DFT results

When Ga4 In1 Mg5 (P4/mmm) is calculated with DFT (r2SCAN), the dNN(Mg–Ga) is 2.88 angstrom and the dNN(Mg–In) is 3.15 angstrom.